1. In3P2As (space group I-4m2), (100) facet, slab thickness = 6.4 Å: PBE surface energy γ 0.58 J/m^2
2. α-Ti, (10-10) facet, slab thickness = 15.1 Å: PBEsol surface energy γ 2.23 J/m^2; vs measured: Ti (P63/mmc): mean surface energy 1.7 J/m²
3. Cd3SSeTe (space group Cm), (010) facet, slab thickness = 8.8 Å: SevenNet-l3i5 (machine-learned potential) surface energy γ 0.24 J/m^2
4. Ta2GaC MAX phase (space group P63/mmc), (10-10) facet, slab thickness = 8.0 Å: PET-OMat-S (machine-learned potential) surface energy γ 2.67 J/m^2
5. NiAs-type VP, (10-10) facet, slab thickness = 8.1 Å: CHGNet 0.3.0 (machine-learned potential) surface energy γ 0.81 J/m^2
6. PtPdSi2 (space group Pmc21), (010) facet, slab thickness = 12.2 Å: SevenNet-0 (machine-learned potential) surface energy γ 1.27 J/m^2
7. NiMoP2 (space group P63/mmc), (11-20) facet, slab thickness = 6.6 Å: PBEsol surface energy γ 2.21 J/m^2
8. Ba3Ge2 (space group P43212), (100) surface, 6.2 Å film: PBEsol surface energy γ 0.46 J/m^2
9. CoPd (space group R-3m), (11-20) facet, slab thickness = 6.6 Å: MEAM (force field) surface energy γ 2.04 J/m^2
10. Te (space group Pm-3m), (001) facet, slab thickness = 19.2 Å: PBE surface energy γ 0.13 J/m^2
11. FeTeS (space group Pmn21), (100) surface, 9.0 Å film: PBE (remark: doubtful: it includes the strain energy of another functional's geometry) surface energy γ 0.92 J/m^2
12. rock-salt TiN (space group Fm-3m), (001) surface, 10.4 Å film: PET-OMat-S (machine-learned potential) surface energy γ 1.13 J/m^2
13. ZrMoP2 (space group P-6m2), (11-20) surface, 9.9 Å film: PBEsol surface energy γ 2.32 J/m^2
14. ordered Ge0.5Si0.5O2 (space group Cmmm), (100) facet, slab thickness = 6.1 Å: PET-OMat-S (machine-learned potential) surface energy γ 0.78 J/m^2
15. D019 MoCo3 (space group P63/mmc), (10-10) facet, slab thickness = 4.4 Å: PET-OMat-S (machine-learned potential) surface energy γ 2.74 J/m^2
16. ordered Sn0.2Ge0.8Te (space group Cm), (010) facet, slab thickness = 4.2 Å: SevenNet-l3i5 (machine-learned potential) surface energy γ 0.18 J/m^2
17. FeNiB (space group Ima2), (010) facet, slab thickness = 7.5 Å: PBEsol surface energy γ 3.21 J/m^2
18. VCo3 (space group I4/mmm), (100) surface, 6.9 Å film: rev-vdW-DF2 (remark: doubtful: it includes the strain energy of another functional's geometry) surface energy γ 3.20 J/m^2
19. ferroelectric orthorhombic ZrO2, (100) facet, slab thickness = 10.6 Å: PBEsol (remark: doubtful: it includes the strain energy of another functional's geometry) surface energy γ 1.47 J/m^2; vs measured: ZrO2 (monoclinic, P21/c): mean surface energy 1.9 J/m² (surface enthalpy, derived from experimental data)
20. Pb3S2Se (space group I4/mmm), (110) facet, slab thickness = 9.1 Å: PBE (remark: doubtful) surface energy γ 0.18 J/m^2
21. TiNbSi2 (space group Immm), (100) surface, 7.1 Å film: PBE surface energy γ 1.90 J/m^2
22. TaNbAsP (space group Pc), (010) facet, slab thickness = 9.6 Å: r2SCAN surface energy γ 1.97 J/m^2
23. WGeSi (space group Cmmm), (100) facet, slab thickness = 7.0 Å: r2SCAN (remark: doubtful: it includes the strain energy of another functional's geometry) surface energy γ 2.06 J/m^2
24. WMoGeSi3 (space group P4mm), (110) facet, slab thickness = 4.6 Å: PET-MAD-S 1.6 (machine-learned potential) surface energy γ 2.06 J/m^2